First-principles data

According to r2SCAN+SOC, CsPo (P63/mmc) (remark: doubtful: it includes the strain energy of another functional's geometry) has a formation energy of -0.88 eV per atom.

According to HSE06, Sc5HfN6 (C2/m) (remark: doubtful: it includes the strain energy of another functional's geometry) has a formation energy of -2.14 eV per atom.

At the N12 level, B2 In2 P1 Sb3 (#115) shows a formation energy of 0.28 eV per atom.

At the PET-OMat-S (machine-learned potential) level, Fe2 Mg4 Nb1 Rh8 Zr1 (#139) shows a formation energy of -0.47 eV per atom.